## CuCoTi2 (I4/mmm, No. 139)
DFT (PBEsol) results
elastic constant C13: 137.3 GPa
elastic constant C33: 182.8 GPa
elastic constant C44: 77.65 GPa
largest spin moment on one atom: 0.340 μB
Poisson's ratio (Hill average): 0.353
longitudinal speed of sound in a polycrystal: 5.671 km/s

## Nb7Cr3 (C2/m, No. 12)
DFT (PBEsol) results
bulk modulus: 199 GPa

## In7AlSb8 (Amm2), -1% uniaxial strain along [010]
hybrid DFT (HSE06) results
longest distance from In to its first shell of neighbours: 2.861 Å
mean transverse strain: 0.259 %

## Ca2Co2N3 (C2/m), at 10 GPa
DFT (PBEsol) results
volume: 11.4 Å³/atom

## Ta8Ge (I4/mmm, No. 139)
DFT (PBEsol) results
energy of formation: -0.06 eV/atom

## AlGaCu2O2Se2 (C2, No. 5)
DFT (r2SCAN) results
mean distance from the O site to its 4 nearest neighbours: 2.072 Å

## CuLiRbAs (P21/m, No. 11), +3% equibiaxial strain in (001), other strain components zero
DFT (r2SCAN) results
mean electron mass: 0.34 m_e

## Fe3CrSe4 (P-43m, No. 215)
OFR2 results
remark: doubtful
volume: 20.9 Å³/atom

## Co3MoSi2 (P4/mmm, No. 123)
DFT (r2SCAN) results
bulk modulus: 254 GPa

## In4AsSb3 (I-42m, No. 121)
hybrid DFT (HSE06) results
volume: 33.2 Å³/atom

## SrPbSe2 (P4/mmm)
PET-OMat-S (machine-learned potential) results
elastic Debye temperature: 213.7 K

## InCoSc3 (P63/mmc, No. 194)
r²SCAN-L results
density of states within about 0.2 eV of the Fermi level: 0.948 states/eV per atom